Simulation summary

| Formula | Case | Theory | Remark | Result |
|---|---|---|---|---|
| aqueous-phase oxidation of GeH3-SiH3 (a cluster representing SiGe) at the Ge-Si bond by the ClO⁻ ion | concerted oxidation with 3 additional explicit waters, etchant concentration 1 mol L⁻¹ | ωB97M-V/C-PCM//B3LYP-D4 | this method missed its lab check | free energy of the pre-reaction complex with respect to the isolated reactants at 25 °C 40.0 kJ/mol; Gibbs energy of the transition state relative to the separated reactants (Ge-O forms, Si-O forms, Ge-Si breaks and O-Cl breaks, 25 °C) 58.8 kJ/mol; relative free energy of the product complex (PC) at 25 °C, with the sum of the isolated reactants set to zero -380.2 kJ/mol |
| Ag(111) surface carrying 13.9 adsorbed oxygen atoms per nm², with no termination before adsorption | 0.86 nm² slab cell | rev-vdW-DF2//r2SCAN+rVV10 | a rebuilt layer, which a real surface needn't reach; r2SCAN+rVV10 missed its lab check on level shifts | work function 5.49 eV; ΔWF vs. unmodified surface 0.75 eV |
| In-Ga-O in the amorphous phase (In:Ga at. ratio 2:1) | O atom (bonded to 3 In and 1 Ga; to 2 In and 1 Ga without the defect; 2.90 Å from the defect) at an O vacancy holding one H (charge +1; as H on metal; the missing O was bonded to 2 In and 2 Ga; nearest metals Ga at 1.8 Å, Ga at 2.6 Å, In at 2.7 Å, Ga at 3.5 Å and Ga at 3.5 Å) | r²SCAN | such values missed their lab check; a learned potential made the glass; includes a lasting rearrangement of the glass | ¹⁷O quadrupolar coupling constant C_Q 2.57 MHz; electric-field-gradient (EFG) asymmetry η 0.89 |
| non-polar orthorhombic (Pbcn) HfO2 with Ba on 3.12% of the cation sites and Ta on 6.25% of the cation sites | stress-free, one quasi-random Hf29Ta2BaO64 cell | HSE06 on r2SCAN+rVV10 geometries | not checked against measurements | highest occupied level relative to that of the polar Pca2_1 phase, aligned at the anions -0.40 eV; anion-aligned conduction band edge, with the polar Pca21 phase's conduction band edge as zero 0.22 eV |
| amorphous Ga-Zn oxide (Ga:Zn = 2:1) | O atom (bonded to 2 Ga and 1 Zn at 1.80 to 2.01 Å), defect-free, quenched sample 3 | LAK on r2SCAN geometries | such values missed their lab check; a learned potential made the glass | ¹⁷O quadrupolar coupling constant C_Q 4.25 MHz |
| CH3N* → CH3* + N* step on the (001) face of Al/Cu-terminated η2-CuAl, indexed with b < c < a | - | harmonic transition-state theory on rev-vdW-DF2 | this method missed its lab check on barriers | log₁₀ of the forward rate constant k_f (s⁻¹) at 200 °C -5.4; log₁₀ of the forward rate constant k_f (s⁻¹) at 300 °C -2.0; log₁₀ of the forward rate constant k_f (s⁻¹) at 400 °C 0.4; log10(k_rev/s⁻¹) at 300 °C, per site at unit coverages -4.7 |
| elementary step CHCCHC* → CCHC* + CH* on Ir(111) at an O precoverage of 5.8 nm⁻² | slab cell with a surface area of 1.03 nm² | rev-vdW-DF2 | this method missed its lab check on clean surfaces' barriers; the barrier may be too high, as the path starts above the reactants' lowest state; the layer rearranges into a higher form than its reference, and a lower one may exist; the clean surface's value is doubtful | ΔE_TS relative to the clean surface (gas-phase reference for both) 1.40 eV |
| Ru(0001), with a full layer of H in fcc hollows | C atom (in a molecule with no bond to the surface; bonded to 2 H and 2 C; one of 2 alike) of intact adsorbed trimethyl(pyrrolidino)silane, coverage 0.99 per nm² | r2SCAN ΔSCF on r2SCAN+rVV10 geometries | not checked against measurements | core-level C 1s binding-energy shift (relative to C bonded to 2 H and 2 C in gaseous SiMe3(NC4H8), after adding the adsorbate-free surface's work function) -1.10 eV; initial-state part of the C 1s shift (relative to C bonded to 2 H and 2 C in gaseous SiMe3(NC4H8), after adding the adsorbate-free surface's work function) 0.48 eV; final-state (screening) part of the C 1s shift (relative to C bonded to 2 H and 2 C in gaseous SiMe3(NC4H8), after adding the adsorbate-free surface's work function) -1.58 eV |